First-principles data

one-shot HSE06 on r²SCAN+rVV10 orbitals and geometries run on a free-standing (10-10) film of 6 cation layers cut from wurtzite (P63mc) GaN, 2×1 cell, with 5 H2O taken up on each face per 33 Å² cell (remark: not checked against measurements) finished: total energy referenced to the bulk P63mc wurtzite crystal and isolated H2O molecules (T = 0 K) = -216.2 meV per cation
ωB97M-V/C-PCM//B3LYP-D4 with no outer waters run on aqueous complex formation ([Ba(H2O)9]^2+ + C3H2O4^2- = [Ba(C3H2O4)(H2O)6] + 3 H2O), ligand, in any protonation state: malonate (remark: the same calculation in ωB97M-V/SMD missed its lab check) finished: log K for binding at 25 °C = 11.0
LAK + Boltzmann transport with a constant mean free path run on LaNiZn (No. 189), at the r2SCAN equilibrium geometry (remark: not checked against measurements) finished: transverse orbital magnetoresistance Δρ/ρ at Bλ = 100 T nm (averaged over three axes) = 2.9 %, transverse orbital magnetoresistance Δρ/ρ at Bλ = 1000 T nm (averaged over three axes) = 56 %, longitudinal orbital magnetoresistance Δρ/ρ at Bℓ = 100 T nm, averaged over three axes = 1.7 %, longitudinal orbital magnetoresistance Δρ/ρ at Bℓ = 1000 T nm, averaged over three axes = 26 %
r²SCAN with semicore states run on amorphous InGaZnO4 (cooled at 270 K/ps), In atom (bonded to 5 O at 2.07 to 2.38 Å), defect-free, quenched sample 1 (remark: such values missed their lab check, which had only other elements; a learned potential made the glass) finished: ¹¹⁵In C_Q = 234 MHz
PBE0-D3(BJ)//ωB97X-D3(BJ) run on insertion channel of the gas-phase SiH2 + SiH3CH3 reaction leading to CH3SiH2SiH3 (remark: the same calculation in ωB97M-V missed its lab check on activation energies) finished: ΔH‡ (298 K, singlet path, vs. separated reactants) = -80.6 kJ mol⁻¹
HSE06 hybrid DFT run on monoclinic (P21/c) ZrO2 with Gd on 6.25% of the cation sites, Si on 3.12% of the cation sites and compensating vacancies on 1.56% of the O sites, stress-free, one quasi-random Zr29Gd2SiO63 cell finished: mean strain-clamped static permittivity, electronic plus ionic = 19.3, lowest principal static κ at fixed strain = 16.7, intermediate principal value of the clamped static dielectric tensor = 19.3, largest eigenvalue of the static dielectric tensor at fixed strain = 22.0
harmonic transition-state theory on optB88-vdW//rev-vdW-DF2 run on *SiHCl → *SiH + *Cl on TaSi2(10-12) (Si-terminated) (remark: the same calculation in rev-vdW-DF2 missed its lab check on barriers) finished: base-10 logarithm of the forward reaction rate constant in s⁻¹ at 200 °C = 6.8, base-10 logarithm of the forward reaction rate constant in s⁻¹ at 300 °C = 7.9, base-10 logarithm of the forward reaction rate constant in s⁻¹ at 400 °C = 8.7, log10 of the reverse rate coefficient in s⁻¹ per surface site at 300 °C, for unit coverages of the reacting species = 4.8
DFT-LDA run on anatase TiO2 with 4 interstitial H and 1 Ti vacancy in 16 formula units, lowest arrangement found, stress-free, space group P-4, the ideal anatase cell's axes a ≤ b, single domain at 0 K and fixed strain (remark: the same calculation in r2SCAN+rVV10 missed its lab check) finished: mean static dielectric constant ε_0 = 42.7, static ε_r (E ∥ a) = 51.8, ε_b(0) = 51.8, zero-frequency relative permittivity for E ∥ c = 24.4
ωB97M-V//ωB97X-D3(BJ) run on gas-phase dissociation ZnCl(OiPr)⁺ → Zn(OiPr)⁺ + Cl (remark: not checked against measurements; the ion is at best metastable) finished: energy of dissociation at 0 K = 3.21 eV
rev-vdW-DF2//r²SCAN+rVV10 run on bare Ru(0001), reaction HfCpCl3 → Hf(C5H5)Cl2* + Cl* (HfCpCl3 = trichloro(cyclopentadienyl)hafnium), 1.01 nm² cell (remark: r2SCAN+rVV10 missed its lab check on barriers; the adsorbed molecule has a nearly broken bond) finished: E_TS − E_IS, with the adsorbed state as initial state (IS) = 0.66 eV
ωB97M-V/SMD//B3LYP-D4 run on reaction H2O + SiF2(OH)(OSiH3) → SiH3(OH) + SiF2(OH)2 in aqueous solution, purely implicit solvation in pure water, undissociated molecules at 1 M (remark: checked against only a few measurements) finished: Δ_rG(25 °C) = 1.2 kJ mol⁻¹, reaction energy (electronic, no ZPE or thermal corrections) = 16.8 kJ mol⁻¹
a collision-limit estimate on PBE0-D3(BJ) run on gas-phase reaction Te(iBu)Cl → TeCl + iBu (remark: not checked against measurements; spin-orbit coupling is treated only roughly) finished: log₁₀ of the upper-bound high-pressure-limit rate coefficient in s⁻¹ at 200 °C = -5.1, log₁₀ of the upper-bound high-pressure-limit rate coefficient in s⁻¹ at 300 °C = -0.9, log₁₀ of the upper-bound high-pressure-limit rate coefficient in s⁻¹ at 400 °C = 2.1